| formula | symmetry | case | theory | near-Fermi-level density of states (DOS, window half-width ≈ 0.4 eV) [states/eV per atom] |
|---|---|---|---|---|
| cubic Al3Ti | - | - | r²SCAN+SOC | 0.514 |
| Mo2WTa | No. 123 | V_W (q = 0) center, 32-atom cell | OFR2 | 0.656 |